DFT results

Zr5TiZn6 in Cmmm, neutral zirconium monovacancy (VZr) (site 3 of 3), 36-atom cell, from the pure elements by r2SCAN+rVV10 -> ΔEf 2.29 eV
ordered Cd0.25Zn0.75S0.25Te0.75 in Pmm2, neutral tellurium monovacancy (VTe) (next to 2 Cd and 2 Zn), 32-atom cell, from the pure elements by MS-B86bl (remark: doubtful: it includes the strain energy of another functional's geometry) -> ΔEf 1.78 eV
Zr3InC in Pm-3m, neutral indium monovacancy (VIn), 40-atom cell, from the pure elements by PBEsol -> ΔEf 4.07 eV
ordered Si1.5Ge0.5C in Pmn21, neutral carbon self-interstitial (C_i), 24-atom cell, from the pure elements by r²SCAN -> ΔEf 1.73 eV
Ta15Ru in Pm-3m, neutral tantalum monovacancy (VTa) (site 2 of 4), 32-atom cell, Ru-rich by r²SCAN -> ΔEf 2.28 eV
CdZn2Se2Te in P3m1, neutral Zn vacancy (next to 1 Se and 3 Te), 24-atom cell, from the pure elements by r2SCAN+SOC (remark: doubtful: it includes the strain energy of another functional's geometry) -> ΔEf 2.62 eV
Ga2Al5PAs6 in Cm, neutral gallium antisite on the aluminum site (GaAl) (site 5 of 5), 28-atom cell, from the pure elements by PBEsol+D3 (remark: doubtful: it includes the strain energy of another functional's geometry) -> ΔEf 0.24 eV
ordered Mg0.5Cd0.25Zn0.25Te in R3m, neutral magnesium antisite on the cadmium site (MgCd), 32-atom cell, from the pure elements by HSE06 -> ΔEf -0.89 eV
BeZnSe2 in Cm, neutral Se interstitial, 32-atom cell, from the pure elements by r²SCAN -> ΔEf 2.67 eV
ordered Mg0.125Zn0.875S0.625Se0.375 in Cm, neutral zinc monovacancy (VZn) (site 5 of 7), 32-atom cell, from the pure elements by r²SCAN -> ΔEf 4.24 eV
Rh2Cu5 in P-1, neutral hydrogen in an interstitial position (H_i), 28-atom cell, Cu-rich by HSE06 (remark: doubtful: it includes the strain energy of another functional's geometry) -> ΔEf -0.14 eV
InAl2AsSb2 in P1, neutral oxygen in an interstitial position (O_i), 48-atom cell, from the pure elements by LDA (remark: doubtful: it includes the strain energy of another functional's geometry) -> ΔEf -2.54 eV